DFT results

Calculations on tetragonal BaRhBiAs [P4/nmm] with r2SCAN+rVV10 yield a plasma frequency of 4.88 eV, a vF,rms of 6.20 ×10⁵ m/s, an interconnect figure of merit ρλ of 16.6 ×10⁻¹⁶ Ω m², a minimum plasma frequency of 1.08 eV, a maximum Drude plasma frequency of 5.92 eV and a resistivity–mean free path product along the best axis of 11.6 ×10⁻¹⁶ Ω m².

Calculations on tetragonal PrCo2B2 [I4/mmm] with r2SCAN yield a plasma frequency of 4.06 eV, a vF,rms of 4.66 ×10⁵ m/s, an interconnect figure of merit ρλ of 14.3 ×10⁻¹⁶ Ω m², a minimum plasma frequency of 3.85 eV, a maximum Drude plasma frequency of 4.44 eV and a resistivity–mean free path product along the best axis of 11.9 ×10⁻¹⁶ Ω m².